DFT results

r2SCAN meta-GGA gives the (110) surface of zinc-blende GaP in F-43m (9.6 Å film) an electron affinity χ of 4.31 eV. Experimentally, it has an electron affinity of 3.45 eV (single crystal, (110) face, cleaved surface, approximate preliminary value, photoemission).